r2SCAN gives a H interstitial defect complexed with a C monovacancy (Hᵢ–V_C) in 4H-SiC (at the k site of C, total magnetic moment 0 μ_B for q = +1 and 1 μ_B for q = 0) (remark: such energies were too low in their lab check) a vertical photoluminescence energy for electron capture at charge +1 of 0.66 eV, a vertical optical transition energy for electron ionization at q = 0 of 1.50 eV, a vertical transition energy for radiative hole capture, initial charge state 0 of 1.11 eV and a Franck-Condon photoionization energy for hole release from charge +1 of 1.95 eV.